DFT results

When Zr2SnGeTe2 in P-4m2, tetragonal is calculated with r2SCAN meta-GGA, the Zr 4d orbital occupancy per atom is 3.1, the occupied Zr 4d band center relative to the Fermi level is -2.88 eV, the Sn 5s orbital occupancy per atom is 1.3, the occupied Sn 5s band center relative to the Fermi level is -7.91 eV, the Sn 5p orbital occupancy per atom is 2.6 and the Ge 4s orbital occupancy per atom is 1.4.
When Sb in Cmce is calculated with r²SCAN+rVV10, the Sb 5s orbital occupancy per atom is 1.8, the occupied Sb 5s band center relative to the Fermi level is -9.11 eV, the Sb 5p orbital occupancy per atom is 3.2 and the occupied Sb 5p band center relative to the Fermi level is -2.98 eV.
When NiRh5Ga6 in C2/m, monoclinic is calculated with r2SCAN meta-GGA, the Ga 4p orbital occupancy per atom is 2.1 and the occupied Ga 4p band center relative to the Fermi level is -4.83 eV.
We ran r2SCAN meta-GGA on Ce5NdN6 in C2/m, monoclinic and found that its Ce 5d orbital occupancy per atom is 1.6, its occupied Ce 5d band center relative to the Fermi level is -2.80 eV, its Ce 4f orbital occupancy per atom is 1.0, its occupied Ce 4f band center relative to the Fermi level is -0.98 eV, its Nd 5d orbital occupancy per atom is 1.6 and its occupied Nd 5d band center relative to the Fermi level is -2.54 eV.
When Eu2IrGa3 in P63/mmc is calculated with r2SCAN meta-GGA, the Eu 5d orbital occupancy per atom is 1.8, the occupied Eu 5d band center relative to the Fermi level is -2.88 eV, the Eu 4f orbital occupancy per atom is 6.8, the occupied Eu 4f band center relative to the Fermi level is -0.43 eV, the Ir 5d orbital occupancy per atom is 8.0 and the occupied Ir 5d band center relative to the Fermi level is -2.58 eV.
We ran r2SCAN meta-GGA on Ca3Al2N4 in P21/c, monoclinic and found that its Al 3p orbital occupancy per atom is 1.0, its occupied Al 3p band center relative to the valence band maximum is -2.76 eV, its N 2p orbital occupancy per atom is 4.7 and its occupied N 2p band center relative to the valence band maximum is -1.61 eV.
When alpha-magnesium chloride is calculated with r²SCAN+rVV10, the Cl 3p orbital occupancy per atom is 5.7 and the occupied Cl 3p band center relative to the valence band maximum is -1.52 eV.
We ran r2SCAN meta-GGA on RhAsO4 in Cmmm and found that its Rh 4d orbital occupancy per atom is 7.2, its occupied Rh 4d band center relative to the Fermi level is -2.99 eV, its As 4s orbital occupancy per atom is 0.8, its occupied As 4s band center relative to the Fermi level is -11.75 eV, its As 4p orbital occupancy per atom is 1.2 and its occupied As 4p band center relative to the Fermi level is -7.87 eV.
When FeNi15Ge4 in P4/mmm, tetragonal is calculated with r2SCAN meta-GGA, the Fe 3d orbital occupancy per atom is 6.5, the occupied Fe 3d band center relative to the Fermi level is -3.80 eV, the Ni 3d orbital occupancy per atom is 8.9, the occupied Ni 3d band center relative to the Fermi level is -2.13 eV, the Ge 4s orbital occupancy per atom is 1.5 and the occupied Ge 4s band center relative to the Fermi level is -9.85 eV.
When LaY5Te6 in C2/m is calculated with r²SCAN+rVV10, the Te 5p orbital occupancy per atom is 4.5 and the occupied Te 5p band center relative to the Fermi level is -4.58 eV.
We ran r2SCAN meta-GGA on K4Ru(NO2)6 (potassium hexanitroruthenate(II)) in R-3, rhombohedral and found that its K 3p orbital occupancy per atom is 6.0, its occupied K 3p band center relative to the valence band maximum is -12.04 eV, its Ru 4d orbital occupancy per atom is 6.8, its occupied Ru 4d band center relative to the valence band maximum is -1.15 eV, its N 2p orbital occupancy per atom is 2.5 and its occupied N 2p band center relative to the valence band maximum is -7.05 eV.
We ran r2SCAN meta-GGA on Sc4Zn2GaAl in R-3m, rhombohedral and found that its Ga 4p orbital occupancy per atom is 2.9, its occupied Ga 4p band center relative to the Fermi level is -2.24 eV, its Al 3p orbital occupancy per atom is 2.9 and its occupied Al 3p band center relative to the Fermi level is -2.34 eV.